DFT results

Task: estimate the one-shot HSE06 on r2SCAN+rVV10 orbitals and geometries result for a free-standing (110) film of 2 cation layers cut from tetragonal (P42/nmc) Hf0.5Zr0.5O2 (indexed on a 3.6 × 3.6 × 5.2 Å cell, Hf and Zr in alternate planes, with 2 H2O taken up on each face per 26 Å² cell) (remark: not checked against measurements).
Answer: ΔE vs. bulk m-phase (P21/c) and free H2O at 0 K 28.6 meV per cation and polymorph energy of the bulk from which the slab was cut, measured from the monoclinic (P21/c) bulk 125.9 meV per cation

Q: What does PBEsol on r2SCAN+rVV10 geometries give for a free-standing (112) slab of tetragonal (P42/nmc) ZrO2 with 8 cation layers (indexed on a 3.6 × 3.6 × 5.2 Å cell, with 2 H2O taken up on each face per 37 Å² cell) (remark: not checked against measurements; it may have no barrier to the lower form; only metastable)?
A: The ΔE vs. bulk m-phase (P21/c) and free H2O at 0 K is 113.2 meV per cation.

Task: estimate the r2SCAN+rVV10 result for a free-standing (010) film of 6 cation layers cut from monoclinic (P21/c) HfO2 (with 1 H2O taken up on each face per 26 Å² cell) (remark: not checked against measurements).
Answer: ΔE vs. bulk m-phase (P21/c) and free H2O at 0 K 228.4 meV per cation